First-principles data

Within r2SCAN on HSE06 geometries, Au on Si's site next to interstitial H in diamond cubic Si [Fd-3m] (charge -1, spin 1/2, about C1 symmetry, nucleus: Si with 3 Si at 2.31 to 2.36 Å, 1 Au at 2.43 Å and 1 H at 2.55 Å, 3.91 Å from the atom with the most spin) is found to have a Voronoi spin population of the atom of 0.152 electrons.